Calculated properties

DFT (PBEsol) run on rocksalt HfN [Fm-3m], under uniaxial strain of +2.4% in the [111] direction finished: density of states within about 0.2 eV of the Fermi level = 0.299 states/eV per atom, mean Fermi velocity = 10.78 10⁵ m/s, energy relative to the unstrained cell = 6.658 meV/atom, uniaxial stress, positive in tension = 7.755 GPa